Simulation summary

formula & symmetry & method & result \\
\hline
monoclinic Sc-Ni-Al compound Sc$_{2}$Ni$_{2}$Al & C2/c & r²SCAN & bandwidth of hyperbolic dispersion 0.00 eV; mean imaginary part of the interband dielectric function from 800 to 2500 nm 41 \\
tetragonal La-Ir-Ga-Al compound La$_{2}$Ir$_{3}$GaAl$_{4}$ & P$\bar{4}$m2 & r²SCAN & shear modulus 24.3 GPa; elastic modulus 68.3 GPa; Poisson coefficient 0.41; theoretical density 8.94 g/cm3; K 121 GPa; universal anisotropy 1.3 \\